Simulation summary

According to PET-OMat-S (machine-learned potential), hexagonal In₂Ni₆SbSn in P6̄m2 has a heat of formation of -0.1 eV atom⁻¹.